Formula & Case & Method & Remark & ⁷¹Ga quadrupole coupling C_Q (eQV_zz/h) [MHz] \\
\hline
amorphous InGaZnO$_{4}$ generated with a cooling rate of 3 K/ps & Ga atom (bonded to 5 O; 3.47 Å from the defect) at interstitial H (charge +1; as a hydroxyl; nearest metals Ga at 2.5 Å, Zn at 2.7 Å, Zn at 2.7 Å, In at 2.8 Å and Zn at 2.8 Å) & HSE06 on r2SCAN geometries & such values missed their lab check; a learned potential made the glass & 4.7 \\
amorphous In-Ga-Zn oxide (In:Ga:Zn = 1:3:2) & Ga atom (bonded to 4 O; 3.36 Å from the defect) at an O vacancy holding two H (charge 0; as two H on metals; the missing O was bonded to 2 In, 1 Ga and 1 Zn; nearest metals In at 1.6 Å, Ga at 1.8 Å, Zn at 2.7 Å, In at 3.3 Å and Ga at 3.8 Å) & LAK on r2SCAN geometries & such values missed their lab check; a learned potential made the glass; the structure isn't a minimum in HSE06; includes a lasting rearrangement of the glass & -19.5 \\
a-In–Ga–Zn–O with cation ratio In:Ga:Zn = 1:2:1 & Ga atom (bonded to 4 O; 3.74 Å from the defect) at interstitial H (charge -1; as a hydroxyl; nearest metals In at 2.6 Å, Ga at 2.6 Å, In at 2.6 Å, Ga at 2.9 Å and Ga at 3.3 Å) & HSE06 on r2SCAN geometries & such values missed their lab check; a learned potential made the glass; metals trap two of the electrons, and in HSE06 such forms are almost never as stable as charge +1; includes a lasting rearrangement of the glass & 19.4 \\
amorphous Ga2O3 & Ga atom (bonded to 4 O; 3.67 Å from the defect) at interstitial H (charge -1; as a hydroxyl; nearest metals Ga at 2.4 Å, Ga at 2.4 Å, Ga at 2.8 Å, Ga at 3.0 Å and Ga at 3.3 Å) & LAK on r2SCAN geometries & such values missed their lab check; a learned potential made the glass; metals trap two of the electrons, and in HSE06 such forms are almost never as stable as charge +1; includes a lasting rearrangement of the glass & -24.0 \\